Computed values

formula	case	theory	remark	IR intensity per cell with the field normal to the surface [km/mol]
(0001) face of beta-Si<sub>3</sub>N<sub>4</sub> carrying 6.0 NH<sub>2</sub> sites and 6.0 NH sites per nm²	band of the antisymmetric N-H stretch of weakly hydrogen-bonded NH2 bonded to Hf and Si (one mode per cell) at the reacting site after the step N-H* + HfBr4 → N-HfBr3* + HBr, simulation cell of 1.5 nm²	r2SCAN+rVV10	not checked against measurements; the product may have lower forms	20
amorphous SiO2 with 4.1 OH per nm²	band of the Si-O stretch of OH bonded to Si (mixed with the motion of the slab's own bonds; Si-O stretch of O bonded to Mo and Si; the lower in wavenumber of 2 such; 5 modes per cell) at the reacting site after the step O-H* + O-MoCl4* → (O)2MoCl3* + HCl (earlier: MoCl5 binds at O-H and loses Cl as HCl), 1.5 nm² cell	r2SCAN+rVV10	not checked against measurements; one small patch, and a learned potential made the glass; the product may have lower forms	13